compound; symmetry; case; theory; remark; result
CsAlSeTe; Fmmm; -1.5% uniaxial strain along [010]; PBE0@PBE; -; computed band gap 3.55 eV
Co2Ni2GeSi3; Pm; on the lattice of Co2Pt2GeSi3; revPBE; -; density of states N(E) averaged over approximately EF ± 0.2 eV 0.363 states/eV per atom
SSe₃SnZr; #156; (0001) plane strained biaxially by +1%; HSE06@PBE; -; computed band gap 1.21 eV
ordered Sc₀.₈In₀.₂N; #12; -; DFT-r2SCAN; -; mean atomic volume 11.7 Å³ per atom
Al₄BGaN₆; #8; at 3 gigapascals; PET-OMat-S (machine-learned potential); -; mean atomic volume 9.9 Å³ per atom
Ge₃Sc₂Se₃Te₃; #12; +1.6% uniaxial deformation along [001]; B3LYP; doubtful: the step to a band edge, which was taken from another method's bands, may not hold here; computed band gap 1.35 eV
Zn10SSe8Te; Cm; -; PBEsol+D3(BJ); doubtful; hole effective mass (harmonic mean over directions) 0.265 m_0
S₂Se₆SnZr₃; #6; -; PBE+D3(BJ); -; formation enthalpy -1.13 eV atom⁻¹